{"compound": "WGe2 (tungsten germanide)", "space_group": "I4/mmm", "method": "r2SCAN meta-GGA", "modulus of rigidity [GPa]": 156, "Young's modulus E [GPa]": 368}
{"compound": "NdNiGe3 (neodymium nickel germanide)", "space_group": "Cmmm", "method": "r2SCAN meta-GGA", "modulus of rigidity [GPa]": 72, "Young's modulus E [GPa]": 175}
{"compound": "Sr3Ga2O6 (strontium gallium oxide)", "space_group": "R-3c", "method": "r2SCAN+U", "modulus of rigidity [GPa]": 37, "Young's modulus E [GPa]": 98}
{"compound": "LiNdGeO4", "space_group": "Pbcn", "method": "r2SCAN meta-GGA", "modulus of rigidity [GPa]": 69, "Young's modulus E [GPa]": 178}
{"compound": "D8₈ Mn5Si3", "method": "r2SCAN+rVV10", "modulus of rigidity [GPa]": 89, "Young's modulus E [GPa]": 222}
{"compound": "ScRh3Ge2 (scandium rhodium germanide)", "space_group": "P63/mmc", "method": "r2SCAN meta-GGA", "modulus of rigidity [GPa]": 69, "Young's modulus E [GPa]": 184}
{"compound": "Ta3MoN2 (tantalum molybdenum nitride)", "space_group": "P4mm", "method": "r2SCAN meta-GGA", "modulus of rigidity [GPa]": 148, "Young's modulus E [GPa]": 384}
{"compound": "Sc3P2Se", "space_group": "P-3m1", "method": "r2SCAN meta-GGA", "modulus of rigidity [GPa]": 68, "Young's modulus E [GPa]": 165}
{"compound": "ZnIn3AsSe4", "space_group": "P1", "method": "r2SCAN+rVV10", "modulus of rigidity [GPa]": 20, "Young's modulus E [GPa]": 51}
{"compound": "Ca-Pt-Sn compound Ca3PtSn3", "space_group": "C2/m", "method": "r2SCAN+rVV10", "modulus of rigidity [GPa]": 32, "Young's modulus E [GPa]": 80}
{"compound": "Ni-Au-Sn compound Ni2AuSn4", "space_group": "R-3m", "method": "r2SCAN+rVV10", "modulus of rigidity [GPa]": 46, "Young's modulus E [GPa]": 121}
{"compound": "Sr2Hf3O8 (strontium hafnium oxide)", "space_group": "C2/m", "method": "r2SCAN meta-GGA", "modulus of rigidity [GPa]": 51, "Young's modulus E [GPa]": 134}
{"compound": "Y2Ni2Cu15", "space_group": "C2/m", "method": "r2SCAN meta-GGA", "modulus of rigidity [GPa]": 60, "Young's modulus E [GPa]": 157}
{"compound": "Zr-Ag-In compound Zr2AgIn", "space_group": "P4/mmm", "method": "r2SCAN meta-GGA", "modulus of rigidity [GPa]": 39, "Young's modulus E [GPa]": 105}
{"compound": "AgCd2InS4 (silver cadmium indium sulfide)", "space_group": "Cm", "method": "r2SCAN meta-GGA", "modulus of rigidity [GPa]": 16, "Young's modulus E [GPa]": 43}
{"compound": "K7Au3O2", "space_group": "I4/mmm", "method": "r2SCAN meta-GGA", "modulus of rigidity [GPa]": 9, "Young's modulus E [GPa]": 23}
{"compound": "La-Ni-In compound LaNi2In2", "space_group": "C2/m", "method": "DFT (PBEsol)", "modulus of rigidity [GPa]": 30, "Young's modulus E [GPa]": 81}
{"compound": "TlAgO2", "space_group": "R-3m", "method": "r2SCAN+rVV10", "modulus of rigidity [GPa]": 16, "Young's modulus E [GPa]": 46}
{"compound": "Y-Sc-Ir-Al compound YScIr3Al", "space_group": "R3m", "method": "r2SCAN meta-GGA", "modulus of rigidity [GPa]": 71, "Young's modulus E [GPa]": 187}
{"compound": "Ag-Zn compound Ag4Zn3", "space_group": "I4/mmm", "method": "r2SCAN+rVV10", "modulus of rigidity [GPa]": 32, "Young's modulus E [GPa]": 87}
{"compound": "LiV4O10 (lithium vanadium oxide)", "space_group": "P1", "method": "r2SCAN+U", "modulus of rigidity [GPa]": 20, "Young's modulus E [GPa]": 48}
{"compound": "La3Pd2Tl3", "space_group": "P-62m", "method": "r2SCAN+rVV10", "modulus of rigidity [GPa]": 24, "Young's modulus E [GPa]": 65}
{"compound": "Hf6IrN4 (hafnium iridium nitride)", "space_group": "Cmcm", "method": "r2SCAN meta-GGA", "modulus of rigidity [GPa]": 132, "Young's modulus E [GPa]": 333}
{"compound": "FeBeB (iron beryllium boride)", "space_group": "Cmcm", "method": "r2SCAN meta-GGA", "modulus of rigidity [GPa]": 149, "Young's modulus E [GPa]": 353}